Calculated properties

Within a collision-limit estimate on ωB97M-V//PBE0-D3(BJ), the gas-phase reaction [MoF4]2 → 2 MoF4 (remark: not checked against measurements; a ground state's spin is unsure) is found to have a log10 of an upper bound on the high-pressure rate constant in s⁻¹ (200 °C) of 7.4, a log10 of an upper bound on the high-pressure rate constant in s⁻¹ (300 °C) of 9.2 and a log10 of an upper bound on the high-pressure rate constant in s⁻¹ (400 °C) of 10.5.
the gas-phase reaction ReMe(CO)5 → ReMe(CO)4 + CO was studied in a collision-limit estimate on ωB97M-V//PBE0-D3(BJ) (remark: not checked against measurements), where its log10 of an upper bound on the high-pressure rate constant in s⁻¹ (200 °C) equals 2.0, its log10 of an upper bound on the high-pressure rate constant in s⁻¹ (300 °C) equals 4.9 and its log10 of an upper bound on the high-pressure rate constant in s⁻¹ (400 °C) equals 7.0.
Within a collision-limit estimate on ωB97M(2)//PBE0-D3(BJ), the gas-phase reaction BCl2I → BCl2 + I (remark: not checked against measurements) is found to have a log10 of an upper bound on the high-pressure rate constant in s⁻¹ (200 °C) of -20.3, a log10 of an upper bound on the high-pressure rate constant in s⁻¹ (300 °C) of -13.9 and a log10 of an upper bound on the high-pressure rate constant in s⁻¹ (400 °C) of -9.4.
Within a collision-limit estimate on ωB97M(2)//PBE0-D3(BJ), the gas-phase reaction BiCl2(OSiMe3) → BiCl2 + OSiMe3 (remark: not checked against measurements) is found to have a log10 of an upper bound on the high-pressure rate constant in s⁻¹ (200 °C) of -17.2, a log10 of an upper bound on the high-pressure rate constant in s⁻¹ (300 °C) of -10.8 and a log10 of an upper bound on the high-pressure rate constant in s⁻¹ (400 °C) of -6.3.
the gas-phase reaction Ni(triaz)2 → Ni(triaz) + triaz (triaz: 1,3-diisopropyltriazenido) was studied in a collision-limit estimate on PBE0-D3(BJ) (remark: not checked against measurements; a ground state's spin is unsure), where its log10 of an upper bound on the high-pressure rate constant in s⁻¹ (200 °C) equals -12.5, its log10 of an upper bound on the high-pressure rate constant in s⁻¹ (300 °C) equals -6.4 and its log10 of an upper bound on the high-pressure rate constant in s⁻¹ (400 °C) equals -2.2.
the gas-phase reaction Sn(EtCp)2 → Sn(EtCp) + EtCp was studied in a collision-limit estimate on CCSD(T)//PBE0-D3(BJ) (remark: not checked against measurements), where its log10 of an upper bound on the high-pressure rate constant in s⁻¹ (200 °C) equals -9.6, its log10 of an upper bound on the high-pressure rate constant in s⁻¹ (300 °C) equals -4.3 and its log10 of an upper bound on the high-pressure rate constant in s⁻¹ (400 °C) equals -0.6.
Within a collision-limit estimate on ωB97M(2)//PBE0-D3(BJ), the gas-phase reaction Zr(MeCp)Br3 → Zr(MeCp)Br2 + Br (remark: not checked against measurements) is found to have a log10 of an upper bound on the high-pressure rate constant in s⁻¹ (200 °C) of -26.2, a log10 of an upper bound on the high-pressure rate constant in s⁻¹ (300 °C) of -18.6 and a log10 of an upper bound on the high-pressure rate constant in s⁻¹ (400 °C) of -13.2.
Within a collision-limit estimate on ωB97M(2)//PBE0-D3(BJ), the gas-phase reaction AlMe2(CH2SiMe3) → AlMe2 + CH2SiMe3 (remark: not checked against measurements) is found to have a log10 of an upper bound on the high-pressure rate constant in s⁻¹ (200 °C) of -19.8, a log10 of an upper bound on the high-pressure rate constant in s⁻¹ (300 °C) of -12.9 and a log10 of an upper bound on the high-pressure rate constant in s⁻¹ (400 °C) of -8.0.
Within a collision-limit estimate on r2SCAN-D4//PBE0-D3(BJ), the gas-phase reaction InF2 → InF + F (remark: not checked against measurements) is found to have a log10 of an upper bound on the high-pressure rate constant in s⁻¹ (200 °C) of -14.5, a log10 of an upper bound on the high-pressure rate constant in s⁻¹ (300 °C) of -9.3 and a log10 of an upper bound on the high-pressure rate constant in s⁻¹ (400 °C) of -5.6.
Within a collision-limit estimate on CCSD(T)//PBE0-D3(BJ), the gas-phase reaction Mo(CO)5(PMe3) → Mo(CO)4(PMe3) + CO (remark: not checked against measurements) is found to have a log10 of an upper bound on the high-pressure rate constant in s⁻¹ (200 °C) of -0.4, a log10 of an upper bound on the high-pressure rate constant in s⁻¹ (300 °C) of 2.8 and a log10 of an upper bound on the high-pressure rate constant in s⁻¹ (400 °C) of 5.0.
the gas-phase reaction Ti(MeCp)Cl3 → Ti(MeCp)Cl2 + Cl was studied in a collision-limit estimate on ωB97M(2)//PBE0-D3(BJ) (remark: not checked against measurements), where its log10 of an upper bound on the high-pressure rate constant in s⁻¹ (200 °C) equals -22.5, its log10 of an upper bound on the high-pressure rate constant in s⁻¹ (300 °C) equals -15.6 and its log10 of an upper bound on the high-pressure rate constant in s⁻¹ (400 °C) equals -10.7.
Within a collision-limit estimate on ωB97M-V//PBE0-D3(BJ), the gas-phase reaction Mo(NtBu)2(NH2)2 → Mo(NtBu)2(NH2) + NH2 (remark: not checked against measurements) is found to have a log10 of an upper bound on the high-pressure rate constant in s⁻¹ (200 °C) of -19.5, a log10 of an upper bound on the high-pressure rate constant in s⁻¹ (300 °C) of -12.9 and a log10 of an upper bound on the high-pressure rate constant in s⁻¹ (400 °C) of -8.2.